Calculated properties

Task: estimate the rev-vdW-DF2//r2SCAN+rVV10 result for HBr/α-Al₂O₃(11̄02) (clean surface) (molecular adsorption, coverage 0.82 nm⁻²) (remark: not checked against measurements; at best metastable, as a reacted form is lower in r2SCAN+rVV10).
Answer: adsorption energy, defined as E(adsorbate/surface) − E(surface) − E(free adsorbate) -0.51 eV

Q: What does HISS give for interstitial H in amorphous In-Hf-Zn oxide (In:Hf:Zn = 3:1:2) (mean over samples) (remark: a learned potential made the glass; not checked against measurements)?
A: The +1/-1 charge-state transition level measured downward from the CBM (each charge at its preferred site, non-hydride configurations excluded at -1) is -0.28 eV.

Q: What does r2SCAN on HSE06 geometries give for Ge on Ga's site next to Ti on Ga's site in β-Ga2O3 (space group C2/m) (charge +1, spin 1/2, on the Ga site with 4 O at a mean 1.84 Å and the Ga site with 6 O at a mean 2.00 Å, about C1 symmetry, nucleus: Ga with 6 O at 1.93 to 2.07 Å, 3.05 Å from the atom with the most spin) (remark: rough, as it's sensitive to the k-mesh; the isotropic part lacks core polarization; in a test radical the isotropic part was over 25% off the all-electron value)?
A: The Fermi contact term for ⁶⁹Ga is 192 MHz and the axial hyperfine coupling constant b of ⁶⁹Ga (with A∥ = a + 2b) is 1.29 MHz.

Task: estimate the RPBE//rev-vdW-DF2 result for the reaction Ir(EtCp)(chd)* + O* → Ir(cyclo[C(CHCH3)CHCHCHCH])(chd)* + OH* on Ir(111) precovered with 5.0 O per nm² (1.61 nm² cell, chd: 1,3-cyclohexadiene) (remark: an adsorbed state may be short-lived).
Answer: barrier height from the separately adsorbed reactants 1.34 eV

Task: estimate the DD-PBE0 on HSE06 geometries result for the complex formed by an Y substitutional on Zr and an Al substitutional on Si in zircon-type ZrSiO₄ (charge -1, spin 1/2, about Cs symmetry, nucleus: Al with 4 O at 1.70 to 1.80 Å, part of the defect, 1.8 Å from the atom with the most spin) (remark: the isotropic part lacks core polarization).
Answer: isotropic ²⁷Al HFCC -23.0 MHz and b(²⁷Al) = (A_∥ − A_iso)/2 1.49 MHz

Task: estimate the r2SCAN+rVV10 result for a 3-atom Mn cluster on bare NiAl(110) (lowest form found, unreacted with the surface) (remark: this method missed its lab check).
Answer: per-atom dissociation energy of the supported cluster into isolated adatoms 0.05 eV, detachment energy of one atom to an isolated adatom 0.13 eV and E_b/n relative to isolated gas-phase atoms (positive = bound) 2.97 eV

Q: What does HSE06 on r2SCAN geometries give for InGaZnO4 (R3m) with Sc on 11.1% of the Ga sites (1.4×10²¹ cm⁻³) (crystal with Ga and Zn in separate layers, periodic array of neutral dopants, at the undoped r2SCAN lattice, no spin-orbit coupling) (remark: this method missed its lab check)?
A: The calculated change in the gap between the host-like VBM and CBM on doping is 0.124 eV.

Task: estimate the rev-vdW-DF2 result for CH₃CH₂CH₂(ads) → CH₃CHCH₂(ads) + H(ads) on Si-terminated Mo₅Si₃(110) (remark: not checked against measurements).
Answer: energy change of the surface reaction, each species adsorbed on its own -0.38 eV

Q: What does ωB97M-V/SMD//B3LYP-D4 give for the second intermediate in the aqueous cleavage of the Ti-O bond of Ti(OSiH3)2(OH)-OSiH3 (a cluster model of a silicate of Ti) by HF with H3O⁺ (3 further explicit waters, etchant at 1 mol/L, its parts already together, a path on which the metal first binds the new group; at this point: with the bond whole and a new group other than water on the metal)?
A: The Wiberg bond order between the central Ti and the leaving O is 0.34, the IAO charge on the central Ti atom is 1.53 e, the IAO charge on the leaving O is -0.84 e and the WBI of the newly formed Ti–F bond is 0.79.

Task: estimate the transition-state theory on r2SCAN+rVV10 result for the reaction O-W(NtBu)2(NMe2)* + N2H4 → O-W(NtBu)2(NHNH2)* + HNMe2 (co-reactant's ligand exchange; following O-H* + W(NtBu)2(NMe2)2 → O-W(NtBu)2(NMe2)* + HNMe2; the grafted W is bonded to one O of the surface) on α-cristobalite SiO₂(101) with a single-silanol density of 4.9 nm⁻² (lateral cell size 1.63 nm²) (remark: this method missed its lab check on barriers; a higher saddle may lie on the way; a lower path may exist).
Answer: log10(k/s⁻¹) from the adsorbed state at 300 °C 4.3 and log10(k/s⁻¹) from the adsorbed state at 400 °C 5.7

Task: estimate the rev-vdW-DF2 result for H₂O on Hf/N-terminated HfN(100).
Answer: change in zero-point energy upon adsorption 0.06 eV, net charge of the adsorbed species by Bader analysis -0.08 e, ΔΦ (after minus before adsorption) at one adsorbate per 1.03 nm² -0.07 eV and maximum harmonic vibrational wavenumber of the adsorbate 3531 cm-1

Q: What does ωB97M-V//r2SCAN+rVV10 give for the reaction Mg(C5H5)2(g) + H* → MgC5H5* + C5H6(g) (exchange with a surface group; the molecule's C atom bonds to the surface group's H atom, and the rest of the molecule stays on the surface) at a surface N atom on H/AlN(0001̄) (3/4 ML H, 1.00 nm² supercell) (remark: not checked against measurements)?
A: The energy of adsorption before reaction, with negative values for bound states is -1.09 eV, the reaction energy to the adsorbed product state, referenced to the separated reactants, before desorption is -0.76 eV and the desorption energy E_des (gaseous product) is 0.66 eV.

Q: What does HSE06 give for O_i in a-In-Ga-Zn-O (In:Ga:Zn = 2:1:2) (at a site where it rests at charge 0 as a peroxide ion, with O bonded to Zn at 2.10 Å, In at 2.20 Å, In at 2.23 Å, and O bonded to In at 2.30 Å, In at 2.41 Å, In at 2.44 Å) (remark: a learned potential made the glass; not checked against measurements, and a related check on crystals missed; a single hole may be bound too weakly; one site in one model)?
A: The effective electron correlation energy (U) is -1.15 eV.

Q: What does r2SCAN+rVV10 give for Mo(211) slab, initially bare, with S surface coverage of 12.4 atoms per square nanometre (A = 0.97 nm² per surface cell) (remark: a rebuilt layer, which a real surface needn't reach; r2SCAN+rVV10's magnetism here may be an artefact; this method missed its lab check on level shifts)?
A: The Φ is 5.19 eV and the work function change upon surface modification is 0.99 eV.

Task: estimate the r²SCAN result for an O atom (bonded to 2 In and 2 Zn; 2.44 Å from the defect) at an O vacancy (charge +2; the missing O was bonded to 1 In and 3 Zn; nearest metals Zn at 2.3 Å, In at 2.4 Å, Zn at 2.8 Å, Zn at 2.9 Å and Zn at 3.0 Å) in amorphous In-Zn oxide (In:Zn = 1:2) (remark: such values missed their lab check; a learned potential made the glass).
Answer: ¹⁷O QCC (C_Q) -4.56 MHz and quadrupolar asymmetry parameter η_Q 0.31

Task: estimate the HSE06 result for a Mo interstitial defect in monoclinic Al₇BN₈ (space group Cm) (alloy with ordered site occupancies) (remark: a lower state may be missing; less sure for a partly filled d or f shell; a charge may not be stable; the carriers may be the host's own; the host's gap may be too narrow; this method missed its lab check).
Answer: (-3/-2) level relative to the valence band maximum 4.83 eV and (-3/-2) level's depth below the conduction band minimum 0.22 eV